First-principles data

formation of [Rh(C2O4)(H2O)4]⁺ from [Rh(H2O)6]³⁺ and C2O4²⁻ in aqueous solution with release of 2 H2O, ligand, in any protonation state: oxalate by PBE0-D3(BJ)/SMD//B3LYP-D4 with 12 explicit outer waters (remark: the same calculation in ωB97M-V/SMD missed its lab check; the method's mean absolute error on like measurements is 3.3 log units) -> log10 K_assoc at T = 25 °C 15.5
SiF3-CF3 cluster (modelling a low-k film, as deposited or after a plasma) undergoing Si-C bond cleavage by HF in water, with 3 extra explicit water molecules and 1 M etchant, via an associative route by r2SCAN-D4/SMD//B3LYP-D4 (remark: this method missed its lab check; the change with temperature is unreliable) -> log10 of the per-bond transition state theory rate in s⁻¹ at 80 °C in 1 M etchant -3.9
Ge-Si bond oxidation in an aqueous medium with H2O2 as the oxidizing agent (SiGe represented by a Ge(SiH3)2(OH)-SiH3 cluster), 3 additional explicit water molecules, 1 M etchant, stepwise oxidation by PBE0-D3(BJ)/SMD//B3LYP-D4 (remark: this method missed its lab check; ωB97M-V's barriers for Ge and SiGe are far above those from measured etch rates) -> Gibbs free energy of activation ΔG‡ at 25 °C for the greatest climb from the reactants or any previously reached minimum 81.5 kJ mol⁻¹, log10 of the per-bond transition state theory rate in s⁻¹ at 25 °C in 1 M etchant -1.5
GaAs(110) slab, initially bare, with F surface coverage of 11.8 atoms per square nanometre, 1.35 nm² supercell by HSE06//r2SCAN+rVV10 (remark: a rebuilt layer, which a real surface needn't reach; r2SCAN+rVV10 missed its lab check on level shifts) -> change in vacuum level on surface modification, aligned to the potential in the slab interior 1.83 eV
sublimation Ca2(C9H21N2O)2(hmds)2(s) → Ca2(C9H21N2O)2(hmds)2(g) (C9H21N2O has SMILES CCC([O-])(CN(C)C)CN(C)C), molecular crystal, space group Pbca, 4 formula units per primitive cell, hypothetical packing copied from the Sr analogue by r2SCAN+rVV10//rev-vdW-DF2 (remark: the same calculation in rev-vdW-DF2 missed its lab check on differences between like compounds) -> energy of sublimation in the static-lattice approximation 201.7 kJ mol⁻¹, latent heat of sublimation at 298 K, estimated by subtracting 2RT from the static energy 196.8 kJ mol⁻¹
bare Mo(110), band of the rock of CH3 bonded to three Mo (the lower in wavenumber of 2 such; one mode per cell) at the reacting site after the step Pt(MeCp)Me3 → Pt(MeCp)Me2* + Me*, 1.1 nm² cell by rev-vdW-DF2 (remark: not checked against measurements; other bonds also changed, which the equation doesn't show; the product may have lower forms) -> infrared band strength per cell for out-of-plane polarisation 0.2 km/mol
Cu_Co at the CSL interface between B20-type CoSi(001) and WC-type TaN(0001) with Ta termination of the TaN, areal solute density 1/1.54 nm⁻², commensurate 8:21 surface cells, θ = 0°, ε(TaN) = -0.5%, -1.5% by DFT-r2SCAN (remark: not checked against measurements; an idealized interface, with no sites tried inside the TaN; r2SCAN probably overstates its magnetism; the host has moments that may be an artifact; the interface was relaxed in a higher electronic state; the conductor would break within itself first) -> free-surface segregation energy E_seg^FS (solute on the TaN fracture surface, referenced to a substitutional site in bulk CoSi, negative if bound) 0.14 eV
surface reaction Si3H8* → SiH3SiH2* + SiH3* over Si-terminated C54-phase TiSi2(111) pre-covered by 4.4 adsorbed CH3CH(CH3)O per square nanometre, supercell area of 1.36 nm² by optB88-vdW//rev-vdW-DF2 (remark: not checked against measurements; the surface itself rearranges; the layer rearranges into a lower form than its reference; an adsorbed state may be short-lived; it may split as it lands; the layer rearranges into a higher form than its reference, and a lower one may exist; the layer has a lower arrangement that the search missed; the search may have missed a lower arrangement of the layer) -> reaction energy relative to isolated adsorbed species, without coadsorbate interactions 1.32 eV
wurtzite BeO with Zn on 50% of the cation sites, stress-free, one quasi-random Be24Zn24O48 cell, lowest unconstrained path found for polarization reversal in 48 formula units by r2SCAN+rVV10 (remark: not checked against measurements) -> ferroelectric switching energy barrier 56.5 meV per formula unit
breakdown of surface-bound AlH(CH3)2 to adsorbed AlH(CH3) and CH3 fragments on Al-terminated θ-CuAl2(001) precovered with 9.6 × 10¹⁴ Cl atoms/cm², supercell area of 1.46 nm² by harmonic transition-state theory on r2SCAN+rVV10//rev-vdW-DF2 (remark: the same calculation in rev-vdW-DF2 missed its lab check on clean surfaces' barriers; the surface itself rearranges; the layer rearranges into a higher form than its reference, and a lower one may exist; the layer has a lower arrangement that the search missed; the barrier may be too high, as the path starts above the reactants' lowest state; may include a further rebuilding of the surface) -> log10 of the forward rate constant in s⁻¹ at 200 °C -2.7, log10 of the forward rate constant in s⁻¹ at 300 °C -0.3, log10 of the forward rate constant in s⁻¹ at 400 °C 1.4
gaseous Te(NHMe)2, name: bis(methylamido)tellurium by binary-encounter-Bethe (BEB) theory on G0W0 levels//ωB97X-D3(BJ) (remark: not checked against measurements) -> peak position of the electron-impact ionization cross section 66 eV
Ge in Fd-3m, cleavage through a sheet of P on Ge sites in the (111) plane, 1.79 P per nm² or 1 per 4 primitive cells of the plane, neutral cell, cut between atomic planes 2.46 Å apart by DFT-r2SCAN -> cohesive stress at a rigid separation of 0.25 Å 11.4 GPa, cohesive stress at a rigid separation of 0.45 Å 14.5 GPa, cohesive stress at a rigid separation of 0.53 Å 14.3 GPa, cohesive stress at a rigid separation of 0.65 Å 14.4 GPa, cohesive stress at a rigid separation of 0.9 Å 12.8 GPa, cohesive stress at a rigid separation of 1.4 Å 8.23 GPa
orthorhombic Pca2₁ ZrO2, film orientation (101), +2% biaxial strain, lowest unconstrained path located for switching 32 formula units by DFT-r2SCAN (remark: not checked against measurements; its saddle is one of uniform reversal) -> ferroelectric switching energy barrier 23.6 meV per formula unit
(110) surface of tungsten, initially bare, with 7.1 hydrogen atoms added per square nanometer, recoil ejection of W from the surface, outward normal kick of 11.34 eV, W site with 10 W-W and 3 W-H bonds to the surface, 1.07 Å down from the uppermost atom, 0.85 nm² surface cell at 0 K, one trajectory by r2SCAN molecular dynamics -> W restoring force (t = 16.19 fs) 3.67 eV/Å, W restoring force (t = 31.59 fs) 3.40 eV/Å, W restoring force (t = 49.19 fs) 3.67 eV/Å, W restoring force (t = 71.19 fs) 3.86 eV/Å, W restoring force (t = 95.39 fs) 2.62 eV/Å, W restoring force (t = 127.33 fs) 1.91 eV/Å
gas-phase reaction Ru(C2H5)Cp(CO)2 + SiCl(OSiH3)3 → Ru(C2H5)Cl(CO)2 + Si(OSiH3)3(cyclo[CHCHCHCHCH]), second reactant: a molecular model of a chloride; surface modeled: silica by ωB97M-V//ωB97X-D3(BJ) (remark: not checked against measurements) -> 298 K activation enthalpy for the singlet channel measured from the separated-reactant asymptote 191.0 kJ mol⁻¹
amorphous form of Ga2O3, O atom (bonded to 3 Ga; 3.89 Å from the defect) at interstitial H (charge -1; as a hydroxyl; nearest metals Ga at 2.4 Å, Ga at 2.5 Å, Ga at 2.7 Å, Ga at 3.3 Å and Ga at 3.3 Å) by LAK on r2SCAN geometries (remark: such values missed their lab check; a learned potential made the glass; metals trap two of the electrons; includes a lasting rearrangement of the glass) -> nuclear quadrupole coupling constant C_Q of ¹⁷O 6.16 MHz
bare Cu(111), C atom (in C5H4; bonded to H and 2 C, and to Cu of the surface; one of 4 alike) of the adsorbed product of the step C5H5* → C5H4* + H* (earlier: Cp is adsorbed alone), coverage 1.14 per nm² by RPBE ΔSCF on r2SCAN+rVV10 geometries (remark: its lab check passed, but had no case like this; the product may have lower forms) -> C 1s binding energy (referenced to the Fermi level, calibrated to one measured line) 283.63 eV
diamond cubic silicon, defect pair of interstitial Si and a substitutional As dopant (Si_i–As_Si), total magnetic moment 1 μB for q = +2 and 0 μB for q = +1, metastable configuration at q = +1 by HISS (remark: one charge is never the lowest (negative U); it has rearranged away from the named sites; the pair isn't bound at some charges; from an extrapolated curve; such barriers missed their lab check, and real ones can be far lower) -> classical hole-capture energy barrier from the crossing of the configuration-coordinate curves, initial charge +1 0.04 eV
F-terminated m-HfO2(-111) (18.3 F nm⁻²), N atom (bonded to 2 C and Sn; one of 2 alike) of intact adsorbed Sn(NMe2)4, adsorbed at an areal density of 0.76/nm² by PBEsol ΔSCF on r2SCAN+rVV10 geometries (remark: not checked against measurements; the surface is metastable, as it has a lower form; a bond of the surface opens) -> XPS chemical shift of N 1s relative to nitrogen bonded to 2 C and Sn in gaseous tetrakis(dimethylamino)tin 2.17 eV
OH-terminated α-cristobalite SiO2(101) with 4.9 OH nm⁻² as single silanols, reaction Si-O-H* + SiH3(NiPr2) → Si-O-SiH3* + HNiPr2 (next cycle's ligand exchange; following O-H* + SiCl4 → O-SiCl3* + HCl and then O-SiCl3* + H2O → O-SiCl2(OH)* + HCl and then O-SiCl2(OH)* + H2O → O-SiCl(OH)2* + HCl and then O-SiCl(OH)2* + H2O → O-Si(OH)3* + HCl; the grafted Si is bonded to one O of the surface), cell area 1.63 nm² by r2SCAN+rVV10 -> ZPE(adsorbed pre-reaction complex) − ZPE(separated reactants) 0.00 eV, vibrational zero-point energy of the separated products relative to the separated reactants 0.01 eV
RP-structured Ba5Zr4O13, stress-free, space group Ccce, the ideal Ruddlesden-Popper cell's axes a ≤ b, single domain at 0 K and fixed strain by r2SCAN+rVV10 with PBEsol's Born charges and ε∞ (remark: not checked against measurements; its symmetry isn't settled) -> effective dielectric constant along the b axis over a ±1 MV/cm field range 45.6, field-induced polarization along b at 1 MV/cm 3.95 μC/cm², b-axis energy storage density (ESD) at 1 MV/cm 1.95 J/cm³
amorphous HfSiO4 network, reaction Si-O + H2S → Si-SH + H-O of one molecule with one Si-O bond, a single Si–O bond of 1.63 Å picked for a low-lying TS, where the attacked Si has 4 O neighbours and the leaving O has 1 Si and 1 Hf, inclined at 121° to the bond, at the TS by r2SCAN+rVV10 (remark: a learned potential made the glass; other bonds change too; the highest of 2 saddles) -> net atomic charge on the attacked Si (Bader) 3.08 e, Bader charge of the leaving oxygen -1.30 e, AIM charge on the sulfur atom from the reactant molecule -0.70 e, Bader charge of the transferred hydrogen 0.66 e
wurtzite aluminum nitride in P6_3mc, no. 186, defect pair of a N vacancy and a Ca atom occupying an Al lattice site (VN–CaAl), charge -1, spin 1/2, about C1 symmetry, nucleus: Al with 3 N at 1.88 to 1.94 Å, 3.17 Å from the atom with the most spin by PBEsol on HSE06 geometries (remark: the isotropic part lacks core polarization) -> ²⁷Al isotropic hyperfine coupling constant 111 MHz, ²⁷Al anisotropic hyperfine constant b (A∥ = a + 2b) 10.2 MHz
cubic Sc2O3 in Ia-3, interstitial Ag by DD-RSH-CAM -> nearest-neighbour distance d_NN of Ag (neighbour: O), charge +3 2.13 angstrom, nearest-neighbour distance d_NN of Ag (neighbour: O), charge +2 2.12 angstrom, nearest-neighbour distance d_NN of Ag (neighbour: O), charge +1 2.31 angstrom